the Y-Ni-Ga-Al compound YNiGa2Al2 [Cmcm] was studied in DFT (r2SCAN), where its Ni–Ga nearest-neighbor distance equals 2.30 Å, its Ni–Al nearest-neighbor distance equals 2.39 Å, its distance between nearest gallium atoms equals 2.85 Å and its Y–Ga nearest-neighbor distance equals 2.89 Å.
Within r²SCAN+rVV10, Tl2PbCu2Br6 [C2/m] is found to have a Cu–Br nearest-neighbor distance of 2.34 Å, a Pb–Br nearest-neighbor distance of 2.98 Å and a Tl–Br nearest-neighbor distance of 3.30 Å.
Within DFT (r2SCAN), the Cr-Rh compound Cr3Rh4 [C2/m] is found to have a Cr–Rh nearest-neighbor distance of 2.61 Å.
Within DFT (r2SCAN), the lanthanum nickel platinum silicide La2NiPt4Si3 [P-4m2] is found to have a Pt–Si nearest-neighbor distance of 2.40 Å, a Ni–Pt nearest-neighbor distance of 2.49 Å and a La–Ni nearest-neighbor distance of 3.19 Å.